First-principles data

HSE06 predicts that a Si atom (bonded to 3 Si at 2.35 to 2.52 Å; 2.1 Å from the defect's centre; 8.6 Å into the Si from the interface) at a Si vacancy (charge 0; 7.6 Å into the Si from the interface) in a stack of SiO₂/Si(001) stack under +1.5% biaxial strain (tensile) (remark: one small model of the interface) has an IAO partial charge on Si in the ground state of 0.01 e.